According to r2SCAN, AlN, layered hexagonal, buckling suppressed by constraint, cation-site dopants Zn (8.33%) and Ge (8.33%) (unstressed, disorder represented by a single Al$_{40}$Zn$_4$Ge$_4$N$_{48}$ quasirandom cell) (remark: not checked against measurements) has an energy relative to the wurtzite phase of 279.2 meV per formula unit.

According to r2SCAN, rock salt AlN with Be on 12.5% of the cation sites and Hf on 12.5% of the cation sites (stress-free, one quasi-random Al36Be6Hf6N48 cell) (remark: the same calculation in r2SCAN+rVV10 missed its lab check) has an energy relative to the wurtzite phase of 271.6 meV per formula unit.